DFT results

PtSn$_4$Y$_2$ (Amm2) by DFT-r2SCAN -> absorption cross section per unit volume of a small sphere in water from 400 to 700 nm 13 μm²/μm³, absorption cross section per unit volume of a small sphere in water from 700 to 1350 nm 4.6 μm²/μm³